DFT results

r²SCAN run on Y6AsSb5 (C2/m, No. 12) finished: a-axis lattice constant = 7.532 angstrom, lattice parameter b = 13.03 angstrom, c = 7.528 angstrom, density = 5.801 g/cm^3, average nearest-neighbour interatomic distance = 3.021 angstrom, conventional-cell β = 109.5 degrees
r²SCAN run on Ga3AlN3As (Cm), Si substituting for Ga (next to 4 N), 16.7% Si finished: a-axis lattice constant = 11.68 angstrom, lattice parameter b = 3.145 angstrom, c = 6.714 angstrom, avg. dopant–NN distance (4 neighbors) = 1.760 angstrom, atomic volume change ΔΩ/Ω_0 = 1.809 %
r²SCAN run on Mg4PdAu2 (R-3m) finished: a-axis lattice constant = 4.526 angstrom, c = 22.00 angstrom, density = 7.627 g/cm^3, average nearest-neighbour interatomic distance = 2.750 angstrom, minimum interatomic distance = 2.741 angstrom
r²SCAN run on MgRh2Si (P4/mmm) (remark: doubtful) finished: a-axis lattice constant = 2.929 angstrom, c = 6.354 angstrom